{"compound": "HfTi3N4", "space_group": "Pm-3m", "system": "dilute Nb solute", "method": "DFT-r2SCAN", "remark": "it replaces Hf; with a chemical potential of -2.08 eV for the replaced atom", "enthalpy of solution from the pure element [eV]": -0.86}
{"compound": "NiSi₂", "space_group": "Fm-3m", "system": "single tellurium impurity atom", "method": "DFT-r2SCAN", "remark": "it replaces Si; with a chemical potential of -0.1 eV for the replaced atom", "enthalpy of solution from the pure element [eV]": 2.83}
{"compound": "ZrPtSi", "space_group": "Pnma", "system": "single nickel impurity atom", "method": "DFT-r2SCAN", "remark": "it replaces Pt; with a chemical potential of -1.75 eV for the replaced atom", "enthalpy of solution from the pure element [eV]": -0.82}
{"compound": "tetragonal HfH₂", "system": "single zinc impurity atom", "method": "DFT-r2SCAN", "remark": "it replaces Hf; with a chemical potential of -0.38 eV for the replaced atom", "enthalpy of solution from the pure element [eV]": 2.83}
{"compound": "φ-Mn₃Al₁₀", "system": "single tin impurity atom", "method": "DFT-r2SCAN", "remark": "it replaces Al; with a chemical potential of -0.1 eV for the replaced atom", "enthalpy of solution from the pure element [eV]": 0.79}
{"compound": "Zr₃CuO", "space_group": "Cmcm", "system": "single antimony impurity atom", "method": "DFT-r2SCAN", "remark": "it replaces Cu; with a chemical potential of -0.34 eV for the replaced atom", "enthalpy of solution from the pure element [eV]": -1.36}
{"compound": "cubic SrNbO₃", "system": "single iridium impurity atom", "method": "DFT-r2SCAN", "remark": "it replaces O; with a chemical potential of -4.64 eV for the replaced atom", "enthalpy of solution from the pure element [eV]": 3.91}
{"compound": "WC-type WN", "system": "single silicon impurity atom", "method": "DFT-r2SCAN", "remark": "it replaces W; with a chemical potential of 0.0 eV for the replaced atom", "enthalpy of solution from the pure element [eV]": 0.97}
{"compound": "MoRu3", "space_group": "P-6m2", "system": "dilute Sc solute", "method": "DFT-r2SCAN", "remark": "it replaces Ru; with a chemical potential of -0.04 eV for the replaced atom", "enthalpy of solution from the pure element [eV]": -0.66}
{"compound": "Hf2Ag", "space_group": "I4/mmm", "system": "dilute V solute", "method": "DFT-r2SCAN", "remark": "it replaces Ag; with a chemical potential of -0.32 eV for the replaced atom", "enthalpy of solution from the pure element [eV]": 0.49}
{"compound": "Sc₃Fe₂Si₃", "space_group": "Cmcm", "system": "single arsenic impurity atom", "method": "DFT-r2SCAN", "remark": "it replaces Si; with a chemical potential of -1.07 eV for the replaced atom", "enthalpy of solution from the pure element [eV]": -2.11}
{"compound": "Cu3Au-type Ni₃Pt", "system": "single scandium impurity atom", "method": "DFT-r2SCAN", "remark": "it replaces Ni; with a chemical potential of -0.05 eV for the replaced atom", "enthalpy of solution from the pure element [eV]": -1.76}
{"compound": "cubic Ti₂C", "system": "single silicon impurity atom", "method": "DFT-r2SCAN", "remark": "it replaces C; with a chemical potential of -2.26 eV for the replaced atom", "enthalpy of solution from the pure element [eV]": 1.08}
{"compound": "Zr2Fe3Si", "space_group": "P63/mmc", "system": "dilute Ga solute", "method": "DFT-r2SCAN", "remark": "it replaces Si; with a chemical potential of -1.6 eV for the replaced atom", "enthalpy of solution from the pure element [eV]": -0.80}
{"compound": "Heusler Co₂MnGa", "space_group": "Fm-3m", "system": "single aluminum impurity atom", "method": "DFT-r2SCAN", "remark": "it replaces Ga; with a chemical potential of -0.43 eV for the replaced atom", "enthalpy of solution from the pure element [eV]": -0.96}
{"compound": "ThCr2Si2-type SrCo2Si2", "space_group": "I4/mmm", "system": "dilute As solute", "method": "DFT-r2SCAN", "remark": "it replaces Si; with a chemical potential of -1.01 eV for the replaced atom", "enthalpy of solution from the pure element [eV]": -1.34}